DFT-r2SCAN run on strontium palladium tin arsenide (Sr2Pd6SnAs) [R-3m, No. 166] finished: calculated band gap = 0.00 eV